formula  symmetry  case  theory  remark  result  measured
Ti4FeSi3  I4/mcm, No. 140  spin-unpolarized  DFT-r2SCAN  -  bulk modulus 170 GPa  -
Cs2KOsO6  Fmm2, No. 42  -  DFT-HSE06  -  calculated band gap 2.73 eV  -
Ni3MnFe2O8  R-3m, No. 166  -  r2SCAN+U  -  formation energy -1.56 eV per atom  -
NiReO4  P21/c, No. 14  -  DFT-HSE06  -  band gap by HSE06 0.00 eV  -
HfTaO3(BO3)  P21, No. 4  -  DFT-PBE  -  magnetic moment 0.00 μB per atom  -
CaC2 (calcium dicarbide)  P3121, No. 152  -  DFT-r2SCAN  -  energy above competing phases 103 meV/atom  -
RbCu3Br4  P2  -  DFT-r2SCAN  -  density 4.36 g/cm³; energy above competing phases 20 meV/atom; cohesive energy 2.98 eV/atom  -
Si3B4O12  R3, No. 146  -  DFT-HSE06  -  calculated least direct gap 7.98 eV  -
PrAu4Zn2  I4/mmm, No. 139  -  DFT-r2SCAN  -  formation energy -0.55 eV per atom  -
MnBr (manganese(I) bromide)  R-3m, No. 166  -  r2SCAN+U+rVV10 fit to orders, Monte Carlo  -  Néel temperature by the fit to orders 1169 K  -
Nb5Rh  P63/mmc  -  DFT-PBE  -  magnetic moment 0.00 μB per atom  -
Cs2Ni2As2O3(AsO4)2  P1, No. 1  -  DFT-HSE06  -  calculated least direct gap 3.28 eV; density 4.01 g/cm³  -
Co9NiH2  R-3m, No. 166  -  DFT-r2SCAN  the magnetic order is undecided  largest atomic moment 1.98 μB; magnetisation 1.69 T; size of the spin polarisation at Fermi level 54 %; lead of parallel spins over the best other order 4 meV per magnetic atom  -
NiGeTe  Pca21, No. 29  -  DFT-r2SCAN  -  spin polarisation of the current, negative for the minority spin 0.0 %  -
bismoclite (bismuth(III) oxychloride)  P4/nmm, No. 129  -  DFT-PBE  -  density 6.92 g/cm³; energy above competing phases -94 meV/atom; cohesive energy 3.62 eV/atom  density 7.72 g/cm³ (288 K)
Na2SiSe3  Cc, No. 9  -  DFT-HSE06  -  calculated band gap 3.27 eV  -